First-principles data

Within r2SCAN, Cu2NbRu2TaTi2 (space group #47) (m/n superlattice, m = 1, n = 1) is found to have a mean distance from Cu to its 8 nearest neighbours of 2.689 Å.